Calculated properties

rhombohedral ordered Ga$_{0.5}$Al$_{0.5}$As$_{0.5}$Sb$_{0.5}$ (space group #160) | DFT (PBE) | minimum optical phonon frequency ω$_{min}$ at the Γ point (imaginary modes negative) 52.06 cm^-1
tetragonal BaLaGaO$_4$(100) (space group #107), t$_{film}$ = 4.0 Å | DFT (PBE) | average nearest-neighbor distance 2.157 Å | slab thickness between the outermost nuclei 2.863 Å | separation of the closest pair of atoms 1.955 Å
rhombohedral cadmium chloride (space group #166), atomically thin sheet, 2-layer slab | DFT-LDA | electron affinity (EA) 4.63 eV
monoclinic Pb$_4$SO$_3$ (space group #6) | rVV10 | electron effective mass 0.79 mₑ
ZrTi2N3 (space group P-3m1), neutral Zr vacancy, 24-atom cell | DFT (PBE) | electronic DOS in a window of about ±0.4 eV centered on the Fermi energy 0.355 states/eV per atom
monoclinic BiSb$_3$Se$_3$Te$_3$ (space group #8) | HSE06@PBE | computed min. direct gap 0.298 eV
rhombohedral HfZrCN (space group #160), P-for-N substitution (P$_{\mathrm{N}}$) (next to 6 Hf), substitution level 1/8 | DFT (PBEsol) | a 3.279 Å | lattice parameter c 32.08 Å | mean distance between the dopant and its 6 nearest neighbours 2.436 Å | atomic volume change ΔΩ/Ω$_0$ 3.163 %
monoclinic Al$_6$P$_4$SbAs (space group #8) | r2SCAN meta-GGA (remark: doubtful: it includes the strain energy of another functional's geometry) | formation energy -0.61 eV atom⁻¹